{"compound": "TlGeF₃", "space_group": "P1", "method": "r²SCAN+rVV10", "volume per atom [A^3/atom]": 19}